Simulation summary

Ag2SeO2 (space group P213) (no spin) was studied in HSE06, where its computed bandgap equals 1.5 eV.

Within r2SCAN+U, Na₆Mn₂GaO₃F₇ (space group P3m1, trigonal) is found to have an incompressibility of 66 GPa.

Within r²SCAN, La₂Mn₂Ge₂N (space group C2/m, monoclinic) is found to have a formation energy of -0.9 eV atom⁻¹.

Within r2SCAN+rVV10, Sn2WO4 (space group P21/c) is found to have a mean atomic volume of 15 Å^3/atom.

Sr₉Ni₃O₁₄ (space group Pmmm, orthorhombic) was studied in r²SCAN (remark: the magnetic order is undecided), where its magnetic moment per atom equals 0.1 μB per atom.

CuMgOF₂ (space group Cc, monoclinic) was studied in r²SCAN, where its computed smallest direct band-gap energy E_g,dir equals 1.27 eV.

PaRu₃B (space group Pm-3m, cubic) was studied in r²SCAN, where its computed bandgap equals 0.0 eV.

SrPtAs₂O₅ (space group Pnma, orthorhombic) was studied in r²SCAN, where its mean atomic volume equals 17 Å^3/atom.

V₂Cr₃Si (space group P3m1, trigonal) was studied in r²SCAN, where its mean atomic volume equals 13 Å^3/atom.

Nb₂CoB₂ (space group P4/mbm, tetragonal) was studied in r²SCAN, where its mean atomic volume equals 11 Å^3/atom.

Within r2SCAN+rVV10, Mg₂CrBi (space group P-3m1, trigonal) is found to have a mean atomic volume of 23 Å^3/atom.

Mn₂SnSiO₆ (space group Pnma, orthorhombic) was studied in r2SCAN+U+rVV10, where its magnetic moment per atom equals 0.0 μB per atom.